Simulation summary

[GGA-PBEsol] aluminum diffusion along the CSL heterointerface of Cu(111) and Ti(0001), 4:3 coincidence cell, rotation angle 30°, Ti strained by -0.6% and -0.6% (remark: the same calculation in r2SCAN missed its lab check; an idealized interface; may depend on the cell's width): excess energy of interstitial or interstitialcy Al over the most favorable Al state there = 1.73 eV